Computed values

r²SCAN run on Pt5Cu4 (space group I4/mmm), (100) surface, 16.1 Å film finished: surface energy σ = 1.81 J m⁻²